CuPdSb2 (space group P-3m1, no. 164), on the lattice of PdAuSb2; r²SCAN; mean nearest-neighbour distance: 2.796 Å; mean Cu-site bond distance (CN = 8): 2.861 Å
AgCoP (space group F-43m), on the lattice of RhCoP; r²SCAN; mean nearest-neighbour distance: 2.307 Å; mean Ag-site bond distance (CN = 4): 2.307 Å
K2NiF4-type strontium orthotitanate, +1.5% biaxial strain in the (110) plane, other dimensions held; r²SCAN; mean nearest-neighbour distance: 2.140 Å; shortest center-to-vertex distance in the Ti coordination polyhedron: 1.962 Å; longest Ti bond length in the first coordination shell: 2.004 Å
AgMg2GaO4 (space group I-42m), +3.38% shear strain between [001] and [100]; HSE06; mean nearest-neighbour distance: 1.942 Å; shortest center-to-vertex distance in the O coordination polyhedron: 1.849 Å; longest O bond length in the first coordination shell: 2.003 Å